Simulation summary

Within r2SCAN on HSE06 geometries, a Zn-for-Y substitution in C-type Y2O3 (charge 0, spin 1/2, on the Y site with 6 O at a mean 2.28 Å, about C1 symmetry, nucleus: Y with 6 O at 2.22 to 2.33 Å, 2.33 Å from the atom with the most spin) (remark: a lower, rearranged state exists) is found to have a ∫(ρ↑ − ρ↓) dV over the atom's Voronoi cell of -0.008 electrons.
Within r2SCAN on HSE06 geometries, the N-Ti pair (N_O–Ti_Hf) in ordered Hf0.5Zr0.5O2 (space group Pc) (polar orthorhombic phase, Hf and Zr in alternate (001) planes, charge 0, spin 1/2, on the O site with 2 Hf and 1 Zr at a mean 2.11 Å, about C1 symmetry, nucleus: Hf with 6 O at 2.03 to 2.27 Å and 1 N at 2.26 Å, 2.26 Å from the atom with the most spin) (remark: this charge is never the stable one) is found to have a ∫(ρ↑ − ρ↓) dV over the atom's Voronoi cell of -0.007 electrons.
Within r2SCAN on HSE06 geometries, Sc on Si's site in 4H-SiC (space group P63mc) (4H polytype, charge 0, spin 1/2, on the quasi-cubic site of Si, about Cs symmetry, nucleus: Sc with 4 C at 2.10 to 2.16 Å, part of the defect, 2.16 Å from the atom with the most spin) is found to have a ∫(ρ↑ − ρ↓) dV over the atom's Voronoi cell of 0.104 electrons.
Within DD-PBE0 on HSE06 geometries, Mn on Ga's site next to interstitial F in wurtzite GaN (space group P63mc) (charge -1, spin 2, about Cs symmetry, nucleus: Mn with 1 F at 1.82 Å and 4 N at 1.95 to 2.08 Å, part of the defect and with the most spin) is found to have a ∫(ρ↑ − ρ↓) dV over the atom's Voronoi cell of 3.731 electrons.
The La-N pair (La_Zr–N_O) in zircon (ZrSiO4) (charge 0, spin 1, about Cs symmetry, nucleus: La with 7 O at 2.30 to 2.47 Å and 1 N at 2.67 Å, part of the defect, 2.67 Å from the atom with the most spin) was studied in DD-PBE0 on HSE06 geometries (remark: the ground state is unsure), where its ∫(ρ↑ − ρ↓) dV over the atom's Voronoi cell equals 0.024 electrons.
Within DFT-HSE06, the F-Y pair (F_O–Y_Hf) in HfO2 (space group Pca21) (charge -1, spin 1/2, on the O site with 3 Hf at a mean 2.10 Å, about C1 symmetry, nucleus: Hf with 7 O at 2.06 to 2.25 Å, 3.15 Å from the atom with the most spin) (remark: this charge is never the stable one; the electron may be partly the host's own) is found to have a ∫(ρ↑ − ρ↓) dV over the atom's Voronoi cell of 0.222 electrons, an integrated s spin density inside the atomic PAW sphere of 0.001 electrons, a local p-channel spin population (PAW-sphere projection) of 0.004 electrons and a d-orbital spin population in the atom's PAW sphere of 0.174 electrons.
A Zr-for-Ga substitution in zinc-blende GaP (charge -1, spin 1, about Td symmetry, nucleus: Ga with 4 P at 2.35 to 2.36 Å, 7.72 Å from the atom with the most spin, mean of 12 alike) was studied in r2SCAN on HSE06 geometries, where its ∫(ρ↑ − ρ↓) dV over the atom's Voronoi cell equals 0.003 electrons.
Within r2SCAN on HSE06 geometries, a substitutional vanadium atom in diamond-cubic Ge (at the measured lattice, charge -1, spin 1, about Td symmetry, nucleus: Ge with 4 Ge at 2.45 Å, 8.0 Å from the atom with the most spin, mean of 12 alike) is found to have a ∫(ρ↑ − ρ↓) dV over the atom's Voronoi cell of -0.003 electrons.
The Al-F pair (Al_La–F_O) in hexagonal La2O3 (charge 0, spin 1/2, on the O site with 6 La at a mean 2.73 Å, about C1 symmetry, nucleus: La with 7 O at 2.33 to 2.87 Å, 3.7 Å from the atom with the most spin) was studied in DFT-HSE06 (remark: the cell is far too small for this state), where its ∫(ρ↑ − ρ↓) dV over the atom's Voronoi cell equals 0.106 electrons, its integrated s spin density inside the atomic PAW sphere equals 0.001 electrons, its local p-channel spin population (PAW-sphere projection) equals 0.004 electrons, its d-orbital spin population in the atom's PAW sphere equals 0.045 electrons and its f-projected spin magnetization within the atom's PAW sphere equals 0.008 electrons.
Within PBEsol on HSE06 geometries, Nb on Zr's site next to Sr on Zr's site in monoclinic ZrO2 (space group P21/c) (charge 0, spin 1/2, about C1 symmetry, nucleus: Zr with 7 O at 2.04 to 2.32 Å, 3.91 Å from the atom with the most spin) (remark: this charge is never the stable one) is found to have a ∫(ρ↑ − ρ↓) dV over the atom's Voronoi cell of 0.007 electrons.
Within PBEsol on HSE06 geometries, the Au-Sn pair (Au_Si–Sn_Si) in diamond cubic Si (charge +1, spin 1, about C3v symmetry, nucleus: Si with 4 Si at 2.35 to 2.36 Å, 7.72 Å from the atom with the most spin, mean of 6 alike) (remark: the ground state is unsure) is found to have a ∫(ρ↑ − ρ↓) dV over the atom's Voronoi cell of 0.015 electrons.
Within DFT-HSE06, the As-Sn pair (As_Si–Sn_Si) in α-quartz SiO2 (space group P3221) (charge 0, spin 1/2, about C1 symmetry, nucleus: Si with 4 O at 1.61 to 1.62 Å, 3.15 Å from the atom with the most spin) (remark: this charge is never the stable one) is found to have a ∫(ρ↑ − ρ↓) dV over the atom's Voronoi cell of 0.010 electrons, an integrated s spin density inside the atomic PAW sphere of 0.002 electrons, a local p-channel spin population (PAW-sphere projection) of 0.005 electrons and a d-orbital spin population in the atom's PAW sphere of 0.004 electrons.
Within DFT-HSE06, the F-F pair (F_O–F_O) in HfSiO4 (space group I41/amd) (charge +1, spin 1/2, about C2 symmetry, nucleus: Si with 2 O at 1.63 Å and 2 F at 1.79 Å, with the most spin) (remark: this charge is never the stable one) is found to have a ∫(ρ↑ − ρ↓) dV over the atom's Voronoi cell of 0.562 electrons, an integrated s spin density inside the atomic PAW sphere of 0.145 electrons, a local p-channel spin population (PAW-sphere projection) of 0.146 electrons and a d-orbital spin population in the atom's PAW sphere of 0.016 electrons.
C on P's site next to a vacancy of P in zinc-blende InP (space group F-43m) (charge +1, spin 1/2, about Cs symmetry, nucleus: In with 4 P at 2.55 to 2.58 Å, 4.1 Å from the atom with the most spin) was studied in DD-PBE0 on HSE06 geometries (remark: this charge is never the stable one), where its ∫(ρ↑ − ρ↓) dV over the atom's Voronoi cell equals 0.009 electrons.
Within PBEsol on HSE06 geometries, the Ag-vacancy pair (Ag_Zn–Va_O) in B4 ZnO (charge 0, spin 1/2, about Cs symmetry, nucleus: Ag with 3 O at 2.33 to 2.34 Å, part of the defect and with the most spin) (remark: this charge is never the stable one) is found to have a ∫(ρ↑ − ρ↓) dV over the atom's Voronoi cell of 0.154 electrons.